DFT results

We ran DFT-r2SCAN on Ti$_{2}$ZnCaO$_{6}$ (C2/c) and found that its quadrupole coupling size (Zn) is 18.0 MHz, its highest NQR line (Zn) is 5.40 MHz, its field gradient Vzz (Ti) is -2.53 ×10²¹ V/m², its field gradient's asymmetry (Ti) is 0.24, its quadrupole coupling size (Ti) is 15.1 MHz and its highest NQR line (Ti) is 3.22 MHz.
We ran DFT-r2SCAN on CuCa$_{2}$Si$_{2}$ (C2/m) and found that its interband ε2 (3 eV) is 15 and its interband ε2 (5 eV) is 6.4.
We ran r2SCAN+U on BiMnB$_{2}$O$_{6}$ (P$\bar{1}$) and found that its calculated band gap is 1.03 eV.
When Hf3Pd12Al (P4/mmm) is calculated with DFT-r2SCAN, the states at the Fermi level is 0.11 per eV per atom.
When C$_{6}$O$_{2}$F$_{4}$ (P2$_{1}$/c) is calculated with r2SCAN+rVV10, the hole mass (along a) is 8.0 m_e and the hole mass (along b) is 9.7 m_e.
We ran DFT-r2SCAN on Sn$_{4}$GaAg$_{3}$Ca$_{2}$ (P$\bar{4}$m2) and found that its plasma frequency is 4.55 eV, its rms Fermi velocity is 9.17 ×10⁵ m/s, its resistivity times mean free path is 22.8 ×10⁻¹⁶ Ω m², its lowest plasma frequency is 1.52 eV, its highest plasma frequency is 5.47 eV and its resistivity times mean free path along best axis is 16.0 ×10⁻¹⁶ Ω m².
We ran DFT-r2SCAN on Ti$_{6}$NS$_{2}$ (C2/m) and found that its colour CIELAB (L*) is 79, its colour CIELAB (a*) is 0.00, its colour CIELAB (b*) is 2 and its colour CIELAB (C*) is 2.
We ran DFT-r2SCAN on Y$_{4}$GePS$_{2}$ (P2/m) and found that its mean Bader charge (Y) is 1.80 e, its mean Bader charge (Ge) is -2.07 e, its mean Bader charge (P) is -1.98 e and its mean Bader charge (S) is -1.56 e.
When TaPt9Ga2 (P4/mmm) is calculated with DFT-r2SCAN, the mean Bader charge (Ta) is 1.90 e, the mean Bader charge (Pt) is -0.42 e and the mean Bader charge (Ga) is 0.96 e.
When InSc$_{5}$Ge$_{2}$ (I4/mcm) is calculated with DFT-r2SCAN, the plasma frequency is 1.53 eV, the rms Fermi velocity is 2.04 ×10⁵ m/s, the resistivity times mean free path is 49.1 ×10⁻¹⁶ Ω m², the lowest plasma frequency is 1.45 eV, the highest plasma frequency is 1.57 eV and the resistivity times mean free path along best axis is 48.6 ×10⁻¹⁶ Ω m².
When MnLi$_{3}$Cl$_{6}$ (P2$_{1}$/c) is calculated with r2SCAN+U shifted to the HSE06 gap, the refractive index at 589 nm (at 54° from c) is 1.78, the refractive index at 589 nm (along b) is 2.11 and the refractive index at 589 nm (at 25° from a) is 2.17.
When Al$_{6}$GaCu$_{10}$ (P$\bar{3}$1m) is calculated with DFT-r2SCAN, the mean Bader basin volume (Cu) is 15.7 Å³, the mean Bader basin volume (Ga) is 18.4 Å³ and the mean Bader basin volume (Al) is 7.7 Å³.
When RhWV$_{4}$ (C2/m) is calculated with DFT-r2SCAN, the reflectance (450 nm) is 57 %, the reflectance (550 nm) is 62 %, the reflectance (633 nm) is 63 % and the reflectance (650 nm) is 64 %.
We ran r2SCAN+U+rVV10 on MoLiK$_{2}$Cl$_{6}$ (R$\bar{3}$m) and found that its distance to the next valence band of its spin is 0.05 eV.
When ReTl$_{2}$F$_{7}$ (C2/c) is calculated with DFT-HSE06, the calculated least direct gap is 4.01 eV.
When Bi$_{4}$Ba$_{2}$Sb (I4/mmm) is calculated with r2SCAN+rVV10, the colour CIELAB (L*) is 86, the colour CIELAB (a*) is 6, the colour CIELAB (b*) is 9 and the colour CIELAB (C*) is 10.